Simulation summary

formula & system & method & remark & result \\
\hline
gaseous AlCl2(NiPr2) & name: dichloro(diisopropylamido)aluminium & binary-encounter-Bethe (BEB) theory on Hartree-Fock orbitals with an ωB97M-V threshold & not checked against measurements & σ_ion (total, electron impact, 10 eV) 0.251 Å²; σ_ion (total, electron impact, 12 eV) 0.577 Å²; σ_ion (total, electron impact, 15 eV) 2.54 Å²; σ_ion (total, electron impact, 20 eV) 8.43 Å²; σ_ion (total, electron impact, 30 eV) 17.1 Å²; σ_ion (total, electron impact, 50 eV) 24.4 Å² \\
(0001) surface of β-Si₃N₄ with 6.0 NH₂ nm⁻² and 6.0 NH nm⁻² & etch step (*N)SiF3 + HF(g) + NH3(g) → *NH + NH3(g) + SiF4(g) (HF breaking the last Si-N back bond, with NH3 as the proton's relay; once the site has reacted with 2 HF; the site also has a dative bond), 1.50 nm² cell & RPBE//r2SCAN+rVV10 & r2SCAN+rVV10 missed its lab check on barriers; the reference surface relaxed to a lower form & activation energy from the adsorbed state 0.87 eV; relative energy of the transition state, with the separated reactants as zero 0.28 eV; reverse activation barrier relative to the adsorbed products 1.36 eV; highest overall barrier between any state and a later state, with the desorption step counted 0.87 eV \\